Formula & System & Method & Remark & Result \\
\hline
SiH3SiHSiH3* on NiSi2(111) (Si-terminated) with 8.7 Cl per nm² pre-adsorbed & simulation cell of 1.15 nm² in the surface plane & rev-vdW-DF2 & the surface itself rearranges & shortest Si_ads–Si_surf distance 2.45 angstrom; longest Si–H bond in the adsorbed species 1.50 angstrom; internal Si-Si bond length of the adsorbate 2.36 angstrom \\
SiH2CH3 adsorbed on a Ni/Si-terminated NiSi(111) slab already carrying 1.9 dmap per nm² & 1.54 nm² cell, dmap: 1-dimethylamino-2-propoxide & rev-vdW-DF2 & the layer has a lower arrangement that the search missed & shortest Si_ads–Si_surf distance 2.35 angstrom; carbon–hydrogen bond length in the adsorbate 1.10 angstrom; carbon–silicon bond length in the adsorbate 1.89 angstrom; longest Si–H bond in the adsorbed species 1.51 angstrom \\
SiF adsorbed on Si-terminated NbSi2(10-12) precovered with 13.7 Si per nm² & 1.53 nm² cell & rev-vdW-DF2 & the surface itself rearranges; the layer has a lower arrangement that the search missed & shortest Si_ads–Si_surf distance 2.38 angstrom; fluorine–silicon bond length in the adsorbate 1.62 angstrom \\
SiCl3* on Mo3Si(110) (Si-terminated) with 8.9 C per nm² pre-adsorbed & simulation cell of 1.35 nm² in the surface plane & rev-vdW-DF2 & the surface itself rearranges; an adsorbed state may be short-lived; may include a further rebuilding of the surface & shortest Si_ads–Si_surf distance 2.35 angstrom; longest Cl–Si bond in the adsorbed species 2.07 angstrom \\
adsorbed SiH3 on tetragonal WSi2(112) (Si termination, 14.5 F/nm² preadsorbed) & simulation cell of 1.24 nm² in the surface plane & rev-vdW-DF2 & the surface itself rearranges; the layer rearranges into a higher form than its reference, and a lower one may exist; the layer has a lower arrangement that the search missed; may include a further rebuilding of the surface & shortest Si_ads–Si_surf distance 2.40 angstrom; longest Si–H bond in the adsorbed species 1.49 angstrom \\
SiH2CH3 on PtSi(011) (axes b < a < c), Si termination, precovered with 15.8 Si per nm² & simulation cell of 1.58 nm² in the surface plane & rev-vdW-DF2 & the surface itself rearranges; the layer rearranges into a lower form than its reference; the search may have missed a lower arrangement of the layer & shortest Si_ads–Si_surf distance 2.36 angstrom; carbon–hydrogen bond length in the adsorbate 1.10 angstrom; carbon–silicon bond length in the adsorbate 1.88 angstrom; silicon–hydrogen bond length in the adsorbate 1.50 angstrom \\